At the PBEsol level, Ag4 Au2 Mn2 Pd3 [C2/m, monoclinic] (spins ferromagnetic) shows a ΔHf of -0.1 eV atom⁻¹.

At the r2SCAN level, Pd8Ga6SnGe [R3] (+0.5% biaxial strain in the (0001) plane) shows an average DOS within approximately ±0.4 eV of the Fermi level of 0.205 states/eV per atom, an elastic strain energy of 0.485 meV/atom and an avg. in-plane stress (+ = tension) of 1.047 GPa.

At the HSE12s level, MnCoZrSi2 [I-4m2] shows a calculated bandgap energy of 0.0 eV.

At the PET-OMat-S (machine-learned potential) level, Co2 Ir1 Ni8 [C2/m, monoclinic] (-1% uniaxial strain along [010]) shows an atomic volume of 11 Å3/atom.